Computed values

r²SCAN+U gives Ca3Cu3(AsO4)4 (P21/c) an electrons per atom (filled shells, O 2p) of 5.1 and a band centre from the valence band top (filled shells, O 2p) of -2.44 eV.